Calculated properties

| Compound | Case | Method | Remark | Shortest interfacial O-Ge bond, adsorbate O to substrate Ge [Å] |
|---|---|---|---|---|
| atomic O adsorbed on Ge(110), with one H on each top Ge atom | coverage 0.74 per nm² | r2SCAN+rVV10 | at best metastable, as a reacted form is lower in r2SCAN+rVV10; a bond of the surface opens | 1.78 |